Rh(111) deposited on LaScO3(001) by r2SCAN+rVV10 -> interfacial spacing d 1.77 Å
Ir(001) on Na2O(111) (antifluorite structure) by r2SCAN+rVV10 -> interfacial spacing d 2.81 Å
Au(001) on HfSiO4(101) (zircon structure) by r2SCAN+rVV10 -> interfacial spacing d 2.45 Å
Ru(0001) deposited on La-terminated La2SiO5(010) by r2SCAN+rVV10 -> interfacial spacing d 1.76 Å
Cu(111) deposited on Li3PO4(010) by r2SCAN+rVV10 -> interfacial spacing d 2.39 Å
Rh(111) on Ga2O3(11−20) (corundum structure) by r2SCAN+rVV10 -> interfacial spacing d 1.84 Å
Fe(110) on Ca-ended CaSnO3(010) (orthorhombic perovskite structure) by r2SCAN+rVV10 -> interfacial spacing d 2.43 Å
Au(111) deposited on La2SiO5(100) by r2SCAN+rVV10 -> interfacial spacing d 2.61 Å
Zn(0001) on Ca-ended CaZrO3(010) (orthorhombic perovskite structure) by r2SCAN+rVV10 -> interfacial spacing d 2.54 Å
AgMg(110) on AlN(11−20) (wurtzite structure) by r2SCAN+rVV10 -> interfacial spacing d 2.22 Å
Pt(001) on ZrO2(100) (polar orthorhombic hafnia structure) by r2SCAN+rVV10 -> interfacial spacing d 1.69 Å
Mo(110) deposited on AlPO4(10−12) by r2SCAN+rVV10 -> interfacial spacing d 1.36 Å
V(110) deposited on InTaO4(010) by r2SCAN+rVV10 -> interfacial spacing d 1.14 Å
Ti(0001) on Si3N4(10−10) (β-silicon nitride structure) by r2SCAN+rVV10 -> interfacial spacing d 1.76 Å
Ba(110) on VC(110) (rock salt structure) by r2SCAN+rVV10 -> interfacial spacing d 2.23 Å
In(101) deposited on LiF(110) by r2SCAN+rVV10 -> interfacial spacing d 2.83 Å
Au(001) on Ga2O3(100) (β-gallia structure) by r2SCAN+rVV10 -> interfacial spacing d 2.59 Å
Ru(0001) deposited on BeO(10−10) by r2SCAN+rVV10 -> interfacial spacing d 2.37 Å
Sr(111) deposited on diamond-type C(001) by r2SCAN+rVV10 -> interfacial spacing d 1.81 Å
Ag(111) deposited on ZnGa2O4(001) by r2SCAN+rVV10 -> interfacial spacing d 1.84 Å
Ga(010) deposited on SrHfO3(001) by r2SCAN+rVV10 -> interfacial spacing d 1.84 Å
Ta(110) on BaF2(110) (fluorite structure) by r2SCAN+rVV10 -> interfacial spacing d 2.29 Å
La(001) deposited on ε-TaN-type TaN(11−20) by r2SCAN+rVV10 -> interfacial spacing d 2.15 Å
In(101) deposited on LiYF4(112) by r2SCAN+rVV10 -> interfacial spacing d 2.60 Å